1. BeO in F-43m: r²SCAN's bands and phonons, by Fröhlich's formula Fröhlich polaron coupling constant for the carrier type with stronger coupling, using phonons from r2SCAN 2.6